DFT results

At the r²SCAN+rVV10 level, ordered BiSe₁.₇₅S₀.₂₅ (space group No. 8) (remark: doubtful: it includes the strain energy of another functional's geometry) shows a formation energy referenced to the C2/m phases of BiSe₂ and BiS₂ of 2.772 meV per atom. At the r²SCAN+rVV10 level, ordered BiSe₀.₇₅S₁.₂₅ (space group No. 8) (remark: doubtful: it includes the strain energy of another functional's geometry) shows a formation energy referenced to the C2/m phases of BiSe₂ and BiS₂ of 10.82 meV per atom.